1. bare Ru(10-10), reaction Hf(NMe2)4 → C8H23HfN4* + H* (by C-H scission; Hf(NMe2)4 = tetrakis(dimethylamido)hafnium), 0.92 nm² cell: RPBE//r2SCAN+rVV10 (remark: not checked against measurements; its electronic state is in doubt; r2SCAN+rVV10's magnetism here may be an artefact) reaction energy to the adsorbed products, relative to the separated reactants -1.03 eV
2. TiN(111), with a full layer of O in the places of the next N, and H on one O in three, reaction Mo(PhEt)2 → MoC8H10(H)* + C8H10* (addition of the surface's O-H to its PhEt ligand and its Mo, with what it took from the surface in brackets, in which further bonds part too; Mo(PhEt)2 = bis(ethylbenzene)molybdenum), 1.62 nm² cell: r2SCAN+rVV10 (remark: not checked against measurements) annealed-surface reaction energy, separated reactants to adsorbed products -1.37 eV
3. amorphous HfO2 with no terminating surface groups, reaction Ru(tmm)(CO)3 → Ru(tmm)(CO)2* + CO (Ru(tmm)(CO)3 = tricarbonyl(trimethylenemethane)ruthenium) at a full inhibitor layer of butanethiol (bound by BuSH → C4H9S* + H*; 0.8 per nm²), 1.19 nm² surface unit cell: r2SCAN+rVV10 (remark: not checked against measurements; one patch of a glass that a learned potential made) reaction energy to the adsorbed products, relative to the separated reactants 0.12 eV, overall energy change of reaction from isolated reactants to isolated products 0.58 eV
4. amorphous Al2O3 (7.2 OH per nm²) after chemisorption of Ru(C6H6)(chd) as O-Ru(C6H6)(chd·H)* at O-H* sites, with no ligand released, reaction Ru(C6H6)(chd·H)* + H2 → Ru(chd·H)(H2)* + C6H6 (with the co-reactant's H-H bond parted), 1.11 nm² surface unit cell: optB88-vdW//r2SCAN+rVV10 (remark: not checked against measurements; one patch of a glass that a learned potential made; the slab has a lower form) overall energy change of reaction from isolated reactants to isolated products 0.77 eV
5. a-Si3N4 with 4.3 NH2/nm² and 4.3 NH/nm², reaction [C8H17O3P]H* + HfCl4 → [C8H17O3P]HfCl3* + HCl at a full inhibitor layer of octylphosphonic acid (bound by OctPO3H2 + NH2* → PC8H18O3* + NH3; 4.3 per nm²), 1.16 nm² surface unit cell: rev-vdW-DF2//r2SCAN+rVV10 (remark: not checked against measurements; a chelated product may be lower; its edge-sharing tetrahedra may be unusually reactive; one patch of a glass that a learned potential made; the slab has a lower form) overall energy change of reaction from isolated reactants to isolated products 0.93 eV
6. H-covered Si0.5Ge0.5(100)-(2×1) in which both atoms of every dimer carry one H each, reaction Ge-H* + MoO2Cl2 → Ge-MoO2Cl* + HCl, 1.22 nm² surface unit cell: rev-vdW-DF2//r2SCAN+rVV10 (remark: not checked against measurements; one random arrangement of the alloy) reaction energy to the adsorbed products, relative to the separated reactants 0.12 eV, overall energy change of reaction from isolated reactants to isolated products 0.40 eV, gaseous product desorption energy 0.29 eV
7. Mo (110), bare, reaction MoCl5 → MoCl4* + Cl* at a full inhibitor layer of iodoethane (bound by EtI → C2H5* + I*; 2.6 per nm²), less one molecule per cell,, 1.54 nm² surface unit cell: r2SCAN+rVV10 (remark: not checked against measurements; the inhibitors move aside, over an unknown barrier) reaction energy to the adsorbed products, relative to the separated reactants -5.99 eV
8. bare C54-TiSi2(001), reaction C4H9S* + H2 → BuSH + H* at a full inhibitor layer of butanethiol (bound by BuSH → C4H9S* + H*; 5.1 per nm²), 1.57 nm² cell: rev-vdW-DF2//r2SCAN+rVV10 (remark: r2SCAN+rVV10 missed its lab check on layers' densities and losses; the slab has a lower form) reaction energy to the adsorbed products, relative to the separated reactants 0.43 eV, overall energy change of reaction from isolated reactants to isolated products 1.86 eV, gaseous product desorption energy 1.42 eV
9. disordered RuO2/Ru(0001) with 3.8 OH nm⁻², a stand-in for ruthenium's native oxide, reaction C2H3O2* + H2O → AcOH + OH* at a full inhibitor layer of acetic acid (bound by AcOH + OH* → C2H3O2* + H2O; 3.8 per nm²), 1.57 nm² surface unit cell: RPBE//r2SCAN+rVV10 (remark: r2SCAN+rVV10 missed its lab check on layers' densities and losses; its electronic state is in doubt; one patch of a glass that a learned potential made) reaction energy including product desorption, relative to the separated reactants, with the surface annealed 0.11 eV
10. Pt (111), bare, reaction HfCp(NMe2)3 → C11H22HfN3* + H* (by C-H scission; HfCp(NMe2)3 = (cyclopentadienyl)tris(dimethylamido)hafnium), 1.07 nm² surface unit cell: rev-vdW-DF2//r2SCAN+rVV10 (remark: not checked against measurements; its electronic state is in doubt) annealed-surface reaction energy, separated reactants to adsorbed products -2.83 eV
11. hydroxylated monoclinic ZrO2(-111), with 4.5 bridging OH per nm², carrying the product of Ru(C6H6)(chd) → Ru(C6H6)* + chd, reaction Ru(C6H6)* + H2 → RuH(C6H6·H)*, 1.33 nm² surface unit cell: HSE06-D3(BJ)//r2SCAN+rVV10 (remark: not checked against measurements; the path runs on past a lower product) reaction energy to the adsorbed products, relative to the separated reactants -0.23 eV
12. methylated a-SiO2 representing SiOCH, with surface densities of 2.8 nm⁻² for Si-CH3 and 1.4 nm⁻² for OH, reaction CCTBA → Co2(CO)5(C6H10)* + CO (CCTBA = dicobalt hexacarbonyl tert-butylacetylene), 1.45 nm² surface unit cell: HSE06-D3(BJ)//r2SCAN+rVV10 (remark: not checked against measurements; its electronic state is in doubt; one patch of a glass that a learned potential made; the slab may have a lower form) overall energy change of reaction from isolated reactants to isolated products 0.47 eV
13. W (110), bare, reaction SiMe2(tBu)(NMe2) → C8H20NSi* + H* (by C-H scission; SiMe2(tBu)(NMe2) = (tert-butyl)(dimethylamino)dimethylsilane), 1.13 nm² surface unit cell: r2SCAN+rVV10 (remark: not checked against measurements) annealed-surface reaction energy, separated reactants to adsorbed products -2.43 eV
14. model of the native oxide film on cobalt, wurtzite CoO(0001) with bridging OH at a surface density of 5.7 nm⁻², reaction Ru(PhEt)(Et-chd) → Ru(PhEt)* + Et-chd (Ru(PhEt)(Et-chd) = (1-ethyl-1,4-cyclohexadiene)(ethylbenzene)ruthenium), 1.40 nm² surface unit cell: HSE06-D3(BJ)//r2SCAN+rVV10 (remark: not checked against measurements) reaction energy to the adsorbed products, relative to the separated reactants -0.01 eV, overall energy change of reaction from isolated reactants to isolated products 0.78 eV, reaction energy including product desorption, relative to the separated reactants, with the surface annealed 0.46 eV, gaseous product desorption energy 0.79 eV
15. a-Ta2O5 with an OH site density of 4.7 sites/nm², reaction Ru(PhEt)(Et-chd) → RuC8H12* + C8H10* (and then C8H10 leaves to the gas; Ru(PhEt)(Et-chd) = (1-ethyl-1,4-cyclohexadiene)(ethylbenzene)ruthenium), 1.27 nm² surface unit cell: rev-vdW-DF2//r2SCAN+rVV10 (remark: not checked against measurements; one patch of a glass that a learned potential made; the slab has a lower form) annealed-surface reaction energy, separated reactants to adsorbed products -0.11 eV, reaction energy including product desorption, relative to the separated reactants, with the surface annealed 0.50 eV, gaseous product desorption energy 0.61 eV
16. theta-TaN(0001), NH-terminated, with NH filling all sites of the next N layer, reaction N-H* + MoO2Cl2 → N-MoOCl2(OH)*, 0.89 nm² surface unit cell: optB88-vdW//r2SCAN+rVV10 (remark: not checked against measurements; a structure isn't fully relaxed; its electronic state is in doubt) annealed-surface reaction energy, separated reactants to adsorbed products -1.28 eV
17. Cu (110), bare, reaction C4H9S* → C4H9* + S* at a full inhibitor layer of butanethiol (bound by BuSH → C4H9S* + ½ H2; 5.6 per nm²), 1.08 nm² surface unit cell: RPBE//r2SCAN+rVV10 (remark: r2SCAN+rVV10 missed its lab check on layers' densities and losses; a surface atom is also pulled from its site; other bonds change too; the products may lie far above their lowest places) energy of reaction to the adsorbed products 0.49 eV
18. Si(100)-(2×1), with one H on each dimer atom, carrying the product of Si-H* + Mo(NMe2)4 → Si-Mo(NMe2)3* + HNMe2, reaction Mo(NMe2)3* + H2 → MoH(NMe2)2* + HNMe2, 1.18 nm² surface unit cell: optB88-vdW//r2SCAN+rVV10 (remark: not checked against measurements; the precursor's own reaction is doubtful) reaction energy to the adsorbed products, relative to the separated reactants 0.29 eV, overall energy change of reaction from isolated reactants to isolated products 1.06 eV, gaseous product desorption energy 0.78 eV